Calculated properties

At the revPBE level, the (001) surface of rutile VO2 [P42/mnm] (5.4 Å film) shows a calculated energy band gap of 0.00 eV. Experiment gives bulk VO2 (monoclinic) a band gap of 0.7 eV (semiconducting phase below 67 C).